Computed values

formula, space group, system, functional, remark, result
anatase TiO2, I41/amd, "nearest-neighbor Y(Ti)–Al(Ti) pair, charge -2, atom: O with 1 Ti at 1.82 Å, 1 Al at 1.85 Å and 1 Y at 2.10 Å, 1.9 Å from the defect", r²SCAN ΔSCF, such values missed their lab check, O 1s core-level shift relative to the perfect crystal -0.31 eV; initial-state contribution to the O 1s core-level shift relative to the perfect crystal -0.79 eV; ΔEB(O 1s) due to final-state effects (vs. the pristine host) 0.48 eV
SiO2 on the {0001} faces of 4H-SiC (structural model 4), -, O atom (bonded to 2 Si at 1.64 to 1.66 Å with an angle of 129°; 4.9 Å from the defect's centre; 1.0 Å into the amorphous SiO2 from the interface at the Si face (0001) of 4H-SiC) at a regular C-C bond with added 2 H (charge 0; 0.6 Å into the 4H-SiC from the interface at the Si face (0001) of 4H-SiC) in a stack, HSE06 ΔSCF, "atoms' shifts narrowly missed their lab check; one small model of the interface; the named bond stays whole, and another breaks", O 1s XPS peak shift toward higher binding energy from the average position inside the amorphous SiO2 before the defect is introduced -0.77 eV
a-In-Zn-O (cation ratio In:Zn = 1:5), -, "O atom (neighbours Zn at 1.98 Å (which has 4 O), In at 2.05 Å (4 O), In at 2.07 Å (5 O); 2.35 Å from the defect) at an O vacancy (charge +2; the missing O was bonded to 2 In and 2 Zn; nearest metals In at 2.4 Å, In at 2.5 Å, Zn at 2.6 Å, Zn at 2.6 Å and Zn at 3.4 Å)", r²SCAN ΔSCF, "not checked against measurements; a learned potential made the glass; without the cell's charged background, about 0.2 eV higher per unit of positive charge", "EB(O 1s) − ⟨EB(O 1s, defect-free film)⟩ 0.35 eV"
a-Ga-Zn-O (cation ratio Ga:Zn = 5:1), -, "O atom (neighbours Ga at 1.85 Å (which has 4 O), Ga at 1.85 Å (4 O), Zn at 1.99 Å (5 O)), defect-free, quenched sample 6", HSE06 ΔSCF on r²SCAN geometries, not checked against measurements; a learned potential made the glass, "EB(O 1s) − ⟨EB(O 1s, defect-free film)⟩ 0.01 eV"
a-ZrO2 on a-Al2O3, -, O atom (bonded to 2 Zr at 1.92 to 1.93 Å with an angle of 151°; 2.9 Å from the defect's centre; 2.9 Å into the amorphous ZrO2 from the interface) at an O vacancy (charge 0; 5.7 Å into the amorphous ZrO2 from the interface) in a stack, r²SCAN ΔSCF on HSE06 geometries, atoms' shifts narrowly missed their lab check; one small model of the interface; includes a wider rearrangement of the stack, O 1s XPS peak shift toward higher binding energy from the average position inside the amorphous ZrO2 before the defect is introduced -0.12 eV
Al2O3 on 4H-SiC(0001), -, O atom (bonded to 3 Al at 1.78 to 2.08 Å; 1.9 Å from the defect's centre; 2.5 Å into the amorphous Al2O3 from the interface at the C face (000-1) of 4H-SiC) at an O vacancy (charge +2; 2.1 Å into the amorphous Al2O3 from the interface at the C face (000-1) of 4H-SiC) in a stack, r²SCAN ΔSCF on HSE06 geometries, atoms' shifts narrowly missed their lab check; one small model of the interface; includes a wider rearrangement of the stack, ΔEB(O 1s) relative to the same atom in the defect-free system 0.95 eV
amorphous phase of In-Ga-Zn-O with 5:1:6 cation stoichiometry, -, hydroxyl's O at interstitial H (charge -1; with two electrons trapped on metals), LAK ΔSCF on r²SCAN geometries, "a learned potential made the glass; without the cell's charged background, about 0.2 eV higher per unit of positive charge; most sites may ionize in a larger cell; some sites aren't minima in HSE06; most sites include a lasting rearrangement of the glass; most sites are probably less stable than at charge +1", "O 1s ⟨ΔEb⟩ over 31 sites (zero at the mean O binding energy of the film without defects) 1.21 eV; ΔBE(O 1s) relative to the O mean in the defect-free film (min of 31 sites) 0.15 eV; O 1s core-level binding energy shift relative to the O average in the defect-free film (maximum over 31 sites) 2.54 eV; ΔEB(O 1s) averaged over the 6 sites with a first coordination shell of 2 In and 1 Zn, measured from the mean O value in the film without defects 1.40 eV; mean O 1s core-level binding-energy shift over the 4 sites bonded to 1 In, 1 Ga and 1 Zn (relative to the O mean in the defect-free film) 1.58 eV; ΔEB(O 1s) averaged over the 8 sites with a first coordination shell of 1 In and 1 Zn, measured from the mean O value in the film without defects 0.73 eV"
amorphous phase of In-Ga-Zn-O with 1:4:1 cation stoichiometry, -, "O atom (neighbours Ga at 1.84 Å (which has 4 O), Ga at 1.89 Å (5 O), Ga at 2.22 Å (5 O); 3.43 Å from the defect) at an O vacancy (charge 0; the missing O was bonded to 3 Ga; nearest metals Ga at 1.5 Å, Ga at 1.6 Å, Ga at 2.6 Å, Ga at 3.5 Å and Zn at 3.5 Å)", LAK ΔSCF on r²SCAN geometries, not checked against measurements; a learned potential made the glass, "EB(O 1s) − ⟨EB(O 1s, defect-free film)⟩ -0.50 eV"